First-principles data

HSE06 hybrid DFT run on GeSi [No. 51] finished: theoretical band gap Eg = 0.89 eV [lab value: Si0.5Ge0.5 (alloy, amorphous): optical gap = 1.43 eV (film, hydrogenated a-Si,Ge:H, about 50 at.% Ge, magnetron sputtered, Tauc plot)]
evGW0 run on Hf2ON2 [No. 36] finished: theoretical band gap Eg = 4.93 eV
r2SCAN meta-GGA run on NaNbO3 [P63/mmc] finished: theoretical band gap Eg = 2.23 eV [lab value: NaNbO3 (Pbcm): band gap = 3.4 eV (approximate typical value)]
r2SCANh run on MgBeS2 [No. 156] finished: theoretical band gap Eg = 3.97 eV
r2SCAN+rVV10 run on Co2RuSb4 [No. 12] finished: theoretical band gap Eg = 0.00 eV
r2SCAN meta-GGA run on YNbO3 [No. 4] finished: theoretical band gap Eg = 1.61 eV
r2SCAN meta-GGA run on Co2RhSi [No. 63] finished: theoretical band gap Eg = 0.00 eV
r2SCAN meta-GGA run on LiGdHfO4 [P4/nmm] finished: theoretical band gap Eg = 3.71 eV
r2SCAN meta-GGA run on Cr2SnGe [No. 164] finished: theoretical band gap Eg = 0.00 eV
HSE06 hybrid DFT run on Li4PbO4 (lithium orthoplumbate) [No. 63] finished: theoretical band gap Eg = 3.00 eV
r2SCAN meta-GGA run on Mg2Nb3W5 [No. 67] finished: theoretical band gap Eg = 0.00 eV
GW (G0W0@r2SCAN) run on BeAl2SiN4 [No. 7] finished: theoretical band gap Eg = 7.29 eV